Within DFT (r2SCAN), Al2 Li15 N2 [P3m1, no. 156] is found to have a mean atomic volume of 18.5 Å³/atom.